Relaxed structures from a DFT study of these cases:
- a 2-atom Au cluster on TiN(111), with a full layer of F in the places of the next N
- a single Au adatom on TiN(111), with a full layer of F in the places of the next N
- a 3-atom Au cluster on TiN(111), with a full layer of F in the places of the next N
- a 4-atom Au cluster on TiN(111), with a full layer of F in the places of the next N
- a 5-atom Au cluster on TiN(111), with a full layer of F in the places of the next N
- a 6-atom Au cluster on TiN(111), with a full layer of F in the places of the next N

They can include metastable forms and reference structures, such as a clean host or a free molecule. Learned potentials proposed many of the starting structures, and made any amorphous part.

A slab (AuF12N36O12Ti48, net moment 0.5 μB), relaxed in r2SCAN+rVV10 with the first 48 atoms held:
109
Lattice="10.3475 0 0 -5.1737 8.9612 0 0 0 27.9" pbc="T T F"
O 1.725 0 2
O 6.898 0 2
O -0.862 1.494 2
O 4.311 1.494 2
O 1.725 2.987 2
O 6.898 2.987 2
O -0.862 4.481 2
O 4.311 4.481 2
O -3.449 5.974 2
O 1.725 5.974 2
O -0.862 7.468 2
O 4.311 7.468 2
Ti 3.449 0 2.95
Ti 8.623 0 2.95
Ti 0.862 1.494 2.95
Ti 6.036 1.494 2.95
Ti -1.725 2.987 2.95
Ti 3.449 2.987 2.95
Ti 0.862 4.481 2.95
Ti 6.036 4.481 2.95
Ti -1.725 5.974 2.95
Ti 3.449 5.974 2.95
Ti -4.312 7.468 2.95
Ti 0.862 7.468 2.95
N 0 0 4.17
N 5.174 0 4.17
N 2.587 1.494 4.17
N 7.761 1.494 4.17
N 0 2.987 4.17
N 5.174 2.987 4.17
N -2.587 4.481 4.17
N 2.587 4.481 4.17
N 0 5.974 4.17
N 5.174 5.974 4.17
N -2.587 7.468 4.17
N 2.587 7.468 4.17
Ti 1.725 0 5.389
Ti 6.898 0 5.389
Ti -0.862 1.494 5.389
Ti 4.311 1.494 5.389
Ti 1.725 2.987 5.389
Ti 6.898 2.987 5.389
Ti -0.862 4.481 5.389
Ti 4.311 4.481 5.389
Ti -3.449 5.974 5.389
Ti 1.725 5.974 5.389
Ti -0.862 7.468 5.389
Ti 4.311 7.468 5.389
N 3.451 0.003 6.619
N 0.863 1.493 6.61
N 6.033 1.503 6.629
N 3.459 2.989 6.629
N 8.616 2.995 6.629
N 0.859 4.481 6.619
N 6.036 4.481 6.631
N -1.731 5.967 6.629
N 3.459 5.972 6.629
N 0.862 7.468 6.61
N 6.033 7.458 6.628
N 3.451 8.959 6.619
Ti 0.003 0.009 7.859
Ti 2.578 1.492 7.859
Ti 7.764 1.488 7.864
Ti 0.007 2.98 7.856
Ti 5.187 3.009 7.9
Ti 2.58 4.481 7.864
Ti 7.735 4.481 7.902
Ti 0.007 5.981 7.859
Ti 5.186 5.952 7.902
Ti -2.584 7.473 7.861
Ti 2.577 7.47 7.856
Ti 0.003 8.952 7.859
N 1.725 0.013 9.049
N -0.852 1.486 9.049
N 1.713 2.981 9.047
N 1.713 5.98 9.049
N -0.851 7.475 9.049
N 1.725 8.948 9.047
N 4.311 1.492 9.081
N -0.861 4.481 9.081
N 4.311 7.47 9.081
N 6.878 3.023 9.152
N 4.353 4.481 9.152
N 6.877 5.938 9.151
Ti 8.605 0.026 10.156
Ti 0.862 1.496 10.153
Ti 6.071 1.46 10.159
Ti 8.636 2.941 10.159
Ti 3.403 3.001 10.159
Ti 0.894 4.479 10.156
Ti -1.715 6.023 10.159
Ti 3.402 5.962 10.159
Ti -4.274 7.501 10.16
Ti 0.865 7.469 10.153
Ti -1.741 8.932 10.157
Ti 6.036 4.479 10.531
F -0.008 0.029 11.38
F 2.566 1.472 11.382
F 7.773 1.474 11.439
F 5.011 2.705 11.364
F 0.028 2.98 11.384
F -2.263 4.481 11.363
F 2.563 4.481 11.44
F 0.029 5.982 11.38
F 5.012 6.255 11.363
F -2.575 7.488 11.442
F 2.566 7.489 11.385
F -0.008 8.932 11.382
Au 6.035 4.477 13.181

A slab (AuF12N36O12Ti48, net moment 0.9 μB), relaxed in RPBE with the first 48 atoms held:
109
Lattice="10.3475 0 0 -5.1737 8.9612 0 0 0 27.9" pbc="T T F"
O 1.725 0 2
O 6.898 0 2
O -0.862 1.494 2
O 4.311 1.494 2
O 1.725 2.987 2
O 6.898 2.987 2
O -0.862 4.481 2
O 4.311 4.481 2
O -3.449 5.974 2
O 1.725 5.974 2
O -0.862 7.468 2
O 4.311 7.468 2
Ti 3.449 0 2.95
Ti 8.623 0 2.95
Ti 0.862 1.494 2.95
Ti 6.036 1.494 2.95
Ti -1.725 2.987 2.95
Ti 3.449 2.987 2.95
Ti 0.862 4.481 2.95
Ti 6.036 4.481 2.95
Ti -1.725 5.974 2.95
Ti 3.449 5.974 2.95
Ti -4.312 7.468 2.95
Ti 0.862 7.468 2.95
N 0 0 4.17
N 5.174 0 4.17
N 2.587 1.494 4.17
N 7.761 1.494 4.17
N 0 2.987 4.17
N 5.174 2.987 4.17
N -2.587 4.481 4.17
N 2.587 4.481 4.17
N 0 5.974 4.17
N 5.174 5.974 4.17
N -2.587 7.468 4.17
N 2.587 7.468 4.17
Ti 1.725 0 5.389
Ti 6.898 0 5.389
Ti -0.862 1.494 5.389
Ti 4.311 1.494 5.389
Ti 1.725 2.987 5.389
Ti 6.898 2.987 5.389
Ti -0.862 4.481 5.389
Ti 4.311 4.481 5.389
Ti -3.449 5.974 5.389
Ti 1.725 5.974 5.389
Ti -0.862 7.468 5.389
Ti 4.311 7.468 5.389
N 3.45 0.002 6.66
N 0.862 1.494 6.655
N 6.035 1.494 6.66
N -1.724 2.988 6.66
N 3.45 2.986 6.66
N 0.861 4.481 6.66
N 6.036 4.481 6.658
N -1.724 5.973 6.66
N 3.45 5.975 6.66
N -4.312 7.468 6.66
N 0.862 7.468 6.655
N 3.45 8.96 6.66
Ti 0.004 0.007 7.925
Ti 2.579 1.493 7.925
Ti 7.763 1.49 7.919
Ti 0.005 2.98 7.925
Ti 5.178 2.994 7.926
Ti 2.583 4.481 7.919
Ti 7.752 4.481 7.927
Ti 0.005 5.981 7.925
Ti 5.178 5.967 7.926
Ti -2.585 7.471 7.919
Ti 2.579 7.468 7.925
Ti 0.004 8.954 7.925
N 1.722 0.002 9.153
N -0.859 1.494 9.153
N 4.312 1.494 9.176
N 1.724 2.984 9.151
N 6.898 2.988 9.155
N -0.862 4.481 9.176
N 4.313 4.481 9.155
N 1.724 5.977 9.153
N 6.898 5.973 9.154
N -0.859 7.467 9.152
N 4.312 7.468 9.176
N 1.722 8.959 9.151
Ti 8.609 0.022 10.27
Ti 0.863 1.494 10.27
Ti 6.059 1.493 10.272
Ti 3.437 3.006 10.272
Ti 8.612 2.968 10.271
Ti 0.889 4.48 10.27
Ti 6.037 4.481 10.276
Ti -1.736 5.994 10.272
Ti 3.438 5.955 10.272
Ti -4.288 7.467 10.272
Ti 0.863 7.468 10.271
Ti -1.738 8.939 10.27
F 5.171 0 11.557
F 10.345 0 11.556
F 2.588 1.491 11.558
F 7.762 1.492 11.596
F 0.001 2.989 11.558
F 5.165 2.973 11.557
F -2.57 4.481 11.557
F 2.585 4.481 11.596
F 0.001 5.972 11.556
F 5.167 5.986 11.561
F -2.585 7.47 11.596
F 2.588 7.47 11.558
Au 5.951 4.595 15.301

A slab (AuF12N36O12Ti48), relaxed in PBEsol with the first 48 atoms held:
109
Lattice="10.3475 0 0 -5.1737 8.9612 0 0 0 27.9" pbc="T T F"
O 1.725 0 2
O 6.898 0 2
O -0.862 1.494 2
O 4.311 1.494 2
O 1.725 2.987 2
O 6.898 2.987 2
O -0.862 4.481 2
O 4.311 4.481 2
O -3.449 5.974 2
O 1.725 5.974 2
O -0.862 7.468 2
O 4.311 7.468 2
Ti 3.449 0 2.95
Ti 8.623 0 2.95
Ti 0.862 1.494 2.95
Ti 6.036 1.494 2.95
Ti -1.725 2.987 2.95
Ti 3.449 2.987 2.95
Ti 0.862 4.481 2.95
Ti 6.036 4.481 2.95
Ti -1.725 5.974 2.95
Ti 3.449 5.974 2.95
Ti -4.312 7.468 2.95
Ti 0.862 7.468 2.95
N 0 0 4.17
N 5.174 0 4.17
N 2.587 1.494 4.17
N 7.761 1.494 4.17
N 0 2.987 4.17
N 5.174 2.987 4.17
N -2.587 4.481 4.17
N 2.587 4.481 4.17
N 0 5.974 4.17
N 5.174 5.974 4.17
N -2.587 7.468 4.17
N 2.587 7.468 4.17
Ti 1.725 0 5.389
Ti 6.898 0 5.389
Ti -0.862 1.494 5.389
Ti 4.311 1.494 5.389
Ti 1.725 2.987 5.389
Ti 6.898 2.987 5.389
Ti -0.862 4.481 5.389
Ti 4.311 4.481 5.389
Ti -3.449 5.974 5.389
Ti 1.725 5.974 5.389
Ti -0.862 7.468 5.389
Ti 4.311 7.468 5.389
N 8.622 0.003 6.61
N 0.863 1.493 6.597
N 6.032 1.503 6.615
N 3.46 2.988 6.615
N 8.617 2.996 6.615
N 0.865 4.481 6.61
N 6.036 4.481 6.622
N -1.731 5.965 6.615
N 3.46 5.973 6.615
N 0.862 7.468 6.597
N 6.032 7.458 6.615
N -1.726 8.959 6.61
Ti 0.005 0.009 7.834
Ti 2.576 1.494 7.834
Ti 7.756 1.501 7.847
Ti 0.007 2.978 7.832
Ti 2.595 4.481 7.847
Ti 0.006 5.983 7.834
Ti -2.591 7.46 7.846
Ti 2.576 7.469 7.832
Ti 0.005 8.952 7.834
Ti 5.184 3.005 7.876
Ti 7.74 4.481 7.878
Ti 5.185 5.956 7.878
N 1.727 0.011 9.02
N -0.853 1.486 9.019
N 4.31 1.492 9.043
N 1.714 2.983 9.02
N -0.859 4.481 9.043
N 1.714 5.978 9.019
N -0.853 7.475 9.02
N 4.31 7.47 9.042
N 1.727 8.95 9.02
N 6.877 3.024 9.122
N 4.355 4.481 9.123
N 6.877 5.938 9.122
Ti 8.612 0.019 10.107
Ti 0.862 1.494 10.108
Ti 6.057 1.459 10.119
Ti -1.704 2.951 10.118
Ti 3.408 2.987 10.119
Ti 0.885 4.48 10.108
Ti -1.705 6.01 10.119
Ti 3.407 5.974 10.118
Ti -4.29 7.503 10.119
Ti 0.863 7.468 10.108
Ti -1.736 8.942 10.107
Ti 6.037 4.482 10.38
F -0.008 0.034 11.344
F 2.561 1.469 11.344
F 5 2.688 11.334
F 0.034 2.977 11.345
F -2.234 4.479 11.333
F 0.034 5.985 11.344
F 4.997 6.277 11.333
F 2.561 7.492 11.345
F -0.008 8.927 11.344
F 7.774 1.471 11.382
F 2.561 4.481 11.382
F -2.573 7.491 11.382
Au 6.044 4.49 13.042

A slab (AuF12N36O12Ti48, net moment 0.5 μB), relaxed in r2SCAN+rVV10 with the first 48 atoms held:
109
Lattice="10.3475 0 0 -5.1737 8.9612 0 0 0 27.9" pbc="T T F"
O 1.725 0 2
O 6.898 0 2
O -0.862 1.494 2
O 4.311 1.494 2
O 1.725 2.987 2
O 6.898 2.987 2
O -0.862 4.481 2
O 4.311 4.481 2
O -3.449 5.974 2
O 1.725 5.974 2
O -0.862 7.468 2
O 4.311 7.468 2
Ti 3.449 0 2.95
Ti 8.623 0 2.95
Ti 0.862 1.494 2.95
Ti 6.036 1.494 2.95
Ti -1.725 2.987 2.95
Ti 3.449 2.987 2.95
Ti 0.862 4.481 2.95
Ti 6.036 4.481 2.95
Ti -1.725 5.974 2.95
Ti 3.449 5.974 2.95
Ti -4.312 7.468 2.95
Ti 0.862 7.468 2.95
N 0 0 4.17
N 5.174 0 4.17
N 2.587 1.494 4.17
N 7.761 1.494 4.17
N 0 2.987 4.17
N 5.174 2.987 4.17
N -2.587 4.481 4.17
N 2.587 4.481 4.17
N 0 5.974 4.17
N 5.174 5.974 4.17
N -2.587 7.468 4.17
N 2.587 7.468 4.17
Ti 1.725 0 5.389
Ti 6.898 0 5.389
Ti -0.862 1.494 5.389
Ti 4.311 1.494 5.389
Ti 1.725 2.987 5.389
Ti 6.898 2.987 5.389
Ti -0.862 4.481 5.389
Ti 4.311 4.481 5.389
Ti -3.449 5.974 5.389
Ti 1.725 5.974 5.389
Ti -0.862 7.468 5.389
Ti 4.311 7.468 5.389
N 3.446 0.01 6.628
N 8.623 -0.001 6.611
N 0.872 1.495 6.628
N 6.029 1.501 6.63
N 3.449 2.987 6.632
N 8.621 2.988 6.619
N 0.872 4.478 6.63
N 6.03 4.473 6.628
N -1.725 5.974 6.611
N 3.446 5.965 6.628
N -4.31 7.47 6.62
N 0.864 7.466 6.619
Ti 10.338 0 7.859
Ti 2.599 1.515 7.899
Ti 7.77 1.487 7.856
Ti -0.006 2.985 7.866
Ti 5.149 2.99 7.903
Ti -2.581 4.487 7.858
Ti 2.602 4.461 7.902
Ti -0.01 5.979 7.856
Ti 5.175 5.976 7.863
Ti -2.582 7.46 7.859
Ti 2.589 7.476 7.858
Ti 0.001 8.955 7.866
N 9.475 1.489 9.041
N -0.862 7.456 9.041
N 1.724 -0.001 9.08
N 6.901 2.989 9.08
N 4.29 4.443 9.147
N -0.876 4.486 9.051
N -3.438 5.98 9.052
N 1.725 5.978 9.08
N 4.31 7.481 9.051
N 1.736 8.952 9.052
N 4.291 1.529 9.153
N 1.765 2.987 9.154
Ti 8.628 0.011 10.153
Ti 0.812 1.504 10.16
Ti 6.053 1.45 10.158
Ti -1.693 2.978 10.156
Ti 0.816 4.473 10.158
Ti 6.04 4.528 10.161
Ti -1.717 5.983 10.153
Ti 3.488 6.002 10.161
Ti 6.021 7.442 10.156
Ti 0.838 7.49 10.156
Ti -1.69 8.923 10.16
Ti 3.453 2.993 10.519
F 2.427 1.217 11.357
F 7.789 1.485 11.389
F -0.022 2.99 11.437
F 5.507 2.985 11.366
F -2.556 4.49 11.372
F 2.418 4.768 11.366
F -0.022 5.995 11.389
F 5.188 5.999 11.442
F -2.597 7.44 11.385
F 2.58 7.5 11.372
F 0.014 8.944 11.437
F 5.155 8.939 11.386
Au 3.453 2.995 13.169

A slab (AuF12N36O12Ti48), relaxed in r2SCAN+rVV10 with the first 48 atoms held:
109
Lattice="10.3475 0 0 -5.1737 8.9612 0 0 0 27.9" pbc="T T F"
O 1.725 0 2
O 6.898 0 2
O -0.862 1.494 2
O 4.311 1.494 2
O 1.725 2.987 2
O 6.898 2.987 2
O -0.862 4.481 2
O 4.311 4.481 2
O -3.449 5.974 2
O 1.725 5.974 2
O -0.862 7.468 2
O 4.311 7.468 2
Ti 3.449 0 2.95
Ti 8.623 0 2.95
Ti 0.862 1.494 2.95
Ti 6.036 1.494 2.95
Ti -1.725 2.987 2.95
Ti 3.449 2.987 2.95
Ti 0.862 4.481 2.95
Ti 6.036 4.481 2.95
Ti -1.725 5.974 2.95
Ti 3.449 5.974 2.95
Ti -4.312 7.468 2.95
Ti 0.862 7.468 2.95
N 0 0 4.17
N 5.174 0 4.17
N 2.587 1.494 4.17
N 7.761 1.494 4.17
N 0 2.987 4.17
N 5.174 2.987 4.17
N -2.587 4.481 4.17
N 2.587 4.481 4.17
N 0 5.974 4.17
N 5.174 5.974 4.17
N -2.587 7.468 4.17
N 2.587 7.468 4.17
Ti 1.725 0 5.389
Ti 6.898 0 5.389
Ti -0.862 1.494 5.389
Ti 4.311 1.494 5.389
Ti 1.725 2.987 5.389
Ti 6.898 2.987 5.389
Ti -0.862 4.481 5.389
Ti 4.311 4.481 5.389
Ti -3.449 5.974 5.389
Ti 1.725 5.974 5.389
Ti -0.862 7.468 5.389
Ti 4.311 7.468 5.389
N 3.453 0.006 6.629
N 8.608 0 6.616
N 0.871 1.494 6.633
N 6.029 1.494 6.629
N 3.453 2.981 6.629
N 8.608 2.987 6.616
N 0.87 4.468 6.616
N 6.032 4.473 6.633
N -1.717 5.987 6.616
N 3.457 5.961 6.616
N -4.304 7.481 6.616
N 0.858 7.475 6.633
Ti -0.027 2.99 7.847
Ti -2.571 4.503 7.848
Ti 0.011 5.95 7.848
Ti 5.185 5.999 7.848
Ti 2.603 7.446 7.847
Ti 5.147 8.959 7.848
Ti 5.166 0.013 7.911
Ti 2.602 1.493 7.91
Ti 7.746 1.494 7.864
Ti 5.166 2.974 7.911
Ti 2.594 4.468 7.864
Ti -2.58 7.48 7.862
N 9.415 1.493 9.042
N -0.862 4.481 9.031
N 1.759 5.913 9.042
N -3.414 6.035 9.04
N 4.312 7.468 9.031
N 1.76 0.011 9.123
N 6.871 0.027 9.123
N 4.311 1.494 9.06
N 1.762 2.976 9.124
N 6.871 2.961 9.124
N 4.302 4.444 9.124
N -0.871 7.504 9.123
Ti 0.754 1.495 10.11
Ti 6.091 4.576 10.11
Ti 0.917 7.375 10.11
Ti -1.729 3.027 10.152
Ti 0.83 4.455 10.152
Ti -1.689 5.958 10.151
Ti 3.486 5.991 10.152
Ti 6.004 7.49 10.151
Ti 3.443 8.92 10.152
Ti 3.527 0.134 10.36
Ti 5.879 1.494 10.364
Ti 3.528 2.851 10.365
F 10.301 0.003 11.402
F 2.187 1.49 11.416
F 7.784 1.493 11.361
F -0.046 2.984 11.405
F 5.375 3.334 11.415
F -2.567 4.522 11.404
F 2.575 4.501 11.361
F 0.026 5.936 11.402
F 5.199 6.013 11.404
F -2.599 7.447 11.36
F 2.607 7.426 11.405
F 0.198 8.614 11.416
Au 4.313 1.498 12.899

A slab (AuF12N36O12Ti48, net moment 0.9 μB), relaxed in RPBE with the first 48 atoms held:
109
Lattice="10.3475 0 0 -5.1737 8.9612 0 0 0 27.9" pbc="T T F"
O 1.725 0 2
O 6.898 0 2
O -0.862 1.494 2
O 4.311 1.494 2
O 1.725 2.987 2
O 6.898 2.987 2
O -0.862 4.481 2
O 4.311 4.481 2
O -3.449 5.974 2
O 1.725 5.974 2
O -0.862 7.468 2
O 4.311 7.468 2
Ti 3.449 0 2.95
Ti 8.623 0 2.95
Ti 0.862 1.494 2.95
Ti 6.036 1.494 2.95
Ti -1.725 2.987 2.95
Ti 3.449 2.987 2.95
Ti 0.862 4.481 2.95
Ti 6.036 4.481 2.95
Ti -1.725 5.974 2.95
Ti 3.449 5.974 2.95
Ti -4.312 7.468 2.95
Ti 0.862 7.468 2.95
N 0 0 4.17
N 5.174 0 4.17
N 2.587 1.494 4.17
N 7.761 1.494 4.17
N 0 2.987 4.17
N 5.174 2.987 4.17
N -2.587 4.481 4.17
N 2.587 4.481 4.17
N 0 5.974 4.17
N 5.174 5.974 4.17
N -2.587 7.468 4.17
N 2.587 7.468 4.17
Ti 1.725 0 5.389
Ti 6.898 0 5.389
Ti -0.862 1.494 5.389
Ti 4.311 1.494 5.389
Ti 1.725 2.987 5.389
Ti 6.898 2.987 5.389
Ti -0.862 4.481 5.389
Ti 4.311 4.481 5.389
Ti -3.449 5.974 5.389
Ti 1.725 5.974 5.389
Ti -0.862 7.468 5.389
Ti 4.311 7.468 5.389
N 3.449 0.001 6.659
N 8.623 0 6.657
N 0.863 1.493 6.66
N 6.036 1.494 6.66
N -1.726 2.987 6.659
N 3.449 2.987 6.659
N 0.863 4.481 6.66
N 6.036 4.481 6.66
N -1.725 5.974 6.657
N 3.449 5.975 6.66
N -4.311 7.469 6.66
N 0.863 7.467 6.659
Ti 10.346 0.001 7.923
Ti 2.587 1.494 7.927
Ti 7.763 1.493 7.925
Ti -0.002 2.986 7.925
Ti 5.172 2.989 7.924
Ti -2.586 4.481 7.924
Ti 2.588 4.48 7.924
Ti -0.002 5.976 7.925
Ti 5.174 5.974 7.927
Ti -2.585 7.467 7.923
Ti 2.587 7.469 7.923
Ti 0 8.96 7.926
N 1.726 0.002 9.165
N 6.901 -0.001 9.159
N 4.311 1.493 9.159
N 9.484 1.492 9.154
N 1.725 2.987 9.159
N 6.897 2.988 9.165
N -0.864 4.482 9.159
N 4.312 4.481 9.154
N -3.447 5.974 9.159
N 1.726 5.974 9.165
N -0.863 7.466 9.154
N 4.31 7.47 9.159
Ti 8.626 0.003 10.27
Ti 0.853 1.5 10.269
Ti 6.032 1.488 10.269
Ti -1.719 2.984 10.269
Ti 3.453 2.991 10.27
Ti 0.858 4.474 10.269
Ti 6.029 4.486 10.269
Ti -1.723 5.978 10.27
Ti 3.458 5.972 10.269
Ti 0.857 7.471 10.269
Ti 6.035 7.467 10.269
Ti -1.715 8.956 10.269
F 5.175 0.001 11.575
F 2.586 1.492 11.555
F 7.759 1.495 11.566
F 0 2.988 11.575
F 5.177 2.986 11.565
F -2.587 4.48 11.561
F 2.585 4.483 11.562
F 0.002 5.974 11.567
F 5.175 5.976 11.574
F -2.589 7.469 11.568
F 2.586 7.467 11.561
F -5.172 8.96 11.568
Au 3.199 3.041 15.24

A slab (AuF12N36O12Ti48), relaxed in PBEsol with the first 48 atoms held:
109
Lattice="10.3475 0 0 -5.1737 8.9612 0 0 0 27.9" pbc="T T F"
O 1.725 0 2
O 6.898 0 2
O -0.862 1.494 2
O 4.311 1.494 2
O 1.725 2.987 2
O 6.898 2.987 2
O -0.862 4.481 2
O 4.311 4.481 2
O -3.449 5.974 2
O 1.725 5.974 2
O -0.862 7.468 2
O 4.311 7.468 2
Ti 3.449 0 2.95
Ti 8.623 0 2.95
Ti 0.862 1.494 2.95
Ti 6.036 1.494 2.95
Ti -1.725 2.987 2.95
Ti 3.449 2.987 2.95
Ti 0.862 4.481 2.95
Ti 6.036 4.481 2.95
Ti -1.725 5.974 2.95
Ti 3.449 5.974 2.95
Ti -4.312 7.468 2.95
Ti 0.862 7.468 2.95
N 0 0 4.17
N 5.174 0 4.17
N 2.587 1.494 4.17
N 7.761 1.494 4.17
N 0 2.987 4.17
N 5.174 2.987 4.17
N -2.587 4.481 4.17
N 2.587 4.481 4.17
N 0 5.974 4.17
N 5.174 5.974 4.17
N -2.587 7.468 4.17
N 2.587 7.468 4.17
Ti 1.725 0 5.389
Ti 6.898 0 5.389
Ti -0.862 1.494 5.389
Ti 4.311 1.494 5.389
Ti 1.725 2.987 5.389
Ti 6.898 2.987 5.389
Ti -0.862 4.481 5.389
Ti 4.311 4.481 5.389
Ti -3.449 5.974 5.389
Ti 1.725 5.974 5.389
Ti -0.862 7.468 5.389
Ti 4.311 7.468 5.389
N 3.445 0.01 6.614
N 8.623 0 6.597
N 0.873 1.495 6.614
N 6.03 1.502 6.615
N -1.722 2.988 6.609
N 3.449 2.987 6.622
N 0.873 4.48 6.615
N 6.03 4.473 6.614
N -1.725 5.974 6.597
N 3.445 5.965 6.614
N 0.862 7.471 6.609
N 6.035 7.465 6.61
Ti 5.17 0.004 7.846
Ti 10.338 0 7.834
Ti 7.768 1.487 7.831
Ti 0.005 2.986 7.846
Ti -2.581 4.487 7.834
Ti -0.01 5.978 7.832
Ti 5.17 5.967 7.844
Ti -2.582 7.46 7.834
Ti 2.59 7.476 7.834
Ti 2.598 1.512 7.874
Ti 5.152 2.989 7.877
Ti 2.599 4.463 7.877
N 9.476 1.49 9.014
N 6.902 2.989 9.047
N -0.873 4.485 9.021
N -3.44 5.979 9.022
N 1.724 5.978 9.047
N -0.861 7.458 9.015
N 4.311 7.479 9.021
N -3.45 8.96 9.047
N 1.734 8.954 9.021
N 4.289 1.532 9.123
N 1.769 2.987 9.123
N 4.289 4.442 9.117
Ti 8.626 0.007 10.107
Ti 0.818 1.497 10.118
Ti 6.055 1.458 10.117
Ti -1.698 2.982 10.11
Ti 0.821 4.479 10.117
Ti 6.047 4.519 10.12
Ti -1.72 5.98 10.107
Ti 3.477 6.003 10.12
Ti 6.023 7.445 10.11
Ti 0.844 7.488 10.109
Ti -1.699 8.925 10.118
Ti 3.452 2.992 10.391
F 2.426 1.215 11.327
F 7.792 1.484 11.347
F 5.508 2.986 11.335
F -2.554 4.492 11.337
F 2.418 4.769 11.334
F -0.024 5.997 11.348
F -2.595 7.437 11.346
F 2.58 7.502 11.337
F 5.151 8.939 11.346
F -0.024 2.989 11.384
F 5.188 5.999 11.388
F 0.013 8.941 11.384
Au 3.456 2.993 13.071

A slab (Au2F12N36O12Ti48), relaxed in r2SCAN+rVV10 with the first 48 atoms held:
110
Lattice="10.3475 0 0 -5.1737 8.9612 0 0 0 27.9" pbc="T T F"
O 1.725 0 2
O 6.898 0 2
O -0.862 1.494 2
O 4.311 1.494 2
O 1.725 2.987 2
O 6.898 2.987 2
O -0.862 4.481 2
O 4.311 4.481 2
O -3.449 5.974 2
O 1.725 5.974 2
O -0.862 7.468 2
O 4.311 7.468 2
Ti 3.449 0 2.95
Ti 8.623 0 2.95
Ti 0.862 1.494 2.95
Ti 6.036 1.494 2.95
Ti -1.725 2.987 2.95
Ti 3.449 2.987 2.95
Ti 0.862 4.481 2.95
Ti 6.036 4.481 2.95
Ti -1.725 5.974 2.95
Ti 3.449 5.974 2.95
Ti -4.312 7.468 2.95
Ti 0.862 7.468 2.95
N 0 0 4.17
N 5.174 0 4.17
N 2.587 1.494 4.17
N 7.761 1.494 4.17
N 0 2.987 4.17
N 5.174 2.987 4.17
N -2.587 4.481 4.17
N 2.587 4.481 4.17
N 0 5.974 4.17
N 5.174 5.974 4.17
N -2.587 7.468 4.17
N 2.587 7.468 4.17
Ti 1.725 0 5.389
Ti 6.898 0 5.389
Ti -0.862 1.494 5.389
Ti 4.311 1.494 5.389
Ti 1.725 2.987 5.389
Ti 6.898 2.987 5.389
Ti -0.862 4.481 5.389
Ti 4.311 4.481 5.389
Ti -3.449 5.974 5.389
Ti 1.725 5.974 5.389
Ti -0.862 7.468 5.389
Ti 4.311 7.468 5.389
N 3.45 0 6.625
N 0.862 1.494 6.623
N 6.036 1.493 6.625
N -1.725 2.987 6.625
N 3.449 2.987 6.624
N 0.862 4.481 6.625
N 6.036 4.48 6.623
N -1.724 5.974 6.625
N 3.448 5.975 6.625
N -4.312 7.467 6.625
N 0.863 7.467 6.625
N 3.449 8.96 6.625
Ti 0 0.002 7.872
Ti 2.586 1.494 7.872
Ti 7.761 1.493 7.873
Ti 0 2.985 7.874
Ti 5.173 2.989 7.873
Ti 2.587 4.481 7.874
Ti 7.759 4.481 7.872
Ti 0.001 5.977 7.877
Ti 5.174 5.972 7.873
Ti -2.586 7.467 7.875
Ti 2.584 7.468 7.878
Ti 0 8.959 7.875
N 1.723 0 9.08
N -0.86 1.496 9.076
N 4.312 1.492 9.082
N 1.725 2.985 9.08
N 6.899 2.989 9.081
N -0.862 4.481 9.085
N 4.312 4.479 9.077
N 1.724 5.977 9.088
N 6.895 5.973 9.078
N -0.862 7.467 9.083
N 4.31 7.467 9.085
N 1.725 8.959 9.085
Ti 8.627 0.011 10.167
Ti 0.86 1.494 10.169
Ti 6.041 1.496 10.166
Ti 3.45 2.988 10.165
Ti 8.622 2.982 10.17
Ti 0.866 4.476 10.17
Ti 6.033 4.482 10.169
Ti -1.732 5.977 10.167
Ti 3.453 5.966 10.17
Ti -4.309 7.466 10.17
Ti 0.858 7.469 10.18
Ti -1.729 8.956 10.166
F 0.003 0 11.418
F 5.156 0.03 11.433
F 2.589 1.494 11.418
F 7.756 1.494 11.427
F 0 2.986 11.421
F 5.173 2.985 11.42
F 2.596 4.463 11.429
F 7.759 4.478 11.414
F -0.02 5.955 11.401
F 5.176 5.973 11.422
F -2.587 7.471 11.426
F 2.613 7.476 11.396
Au 0.683 7.798 13.97
Au 1.931 5.668 14.185
